Simulation summary

crystal  space group  system  functional  EB referred to the valence-band maximum (VBM) [eV]  BE shift [eV]  initial-state contribution to the core-level shift [eV]  screening correction to the initial-state core-level shift [eV]
Si2(CN2)N2  Aea2, no. 41  N 1s core-level photoemission, reference: TiN, in space group 225  r²SCAN  396.56  -0.61  -2.79  2.18